Simulation summary

formula & space group & case & method & remark & result \\
\hline
orthorhombic Ga$_4$NP$_2$As & Pmm2 & neutral P antisite on the N site, supercell size: 32 atoms, reference: pure elements & hybrid DFT (HSE06) & doubtful: it includes the strain energy of another functional's geometry & defect formation enthalpy ΔH$_f$ -1.2 eV \\
TaMo2CN2 & P-6m2 & - & optB86b-vdW & - & density of states within about 0.4 eV of the Fermi energy 0.313 states/eV per atom \\
chalcopyrite CuGaSe2 & I-42d & Ir substituting for Ga, 1 in 8 & DFT (r2SCAN) & - & cell length a 5.630 angstrom; unit cell dimension c 10.96 angstrom; average nearest-neighbor distance at the 4-coordinate dopant site 2.397 angstrom; change in cell volume per atom -0.461 % \\
tetragonal ordered Sn$_{0.25}$Si$_{0.75}$ & P$\bar{4}$m2 & neutral Si-site vacancy (site 3 of 5), 24 atoms per supercell & DFT (r2SCAN) & - & average outward displacement of the defect's nearest neighbors -0.327 angstrom; greatest distance moved by any host atom 1.105 angstrom \\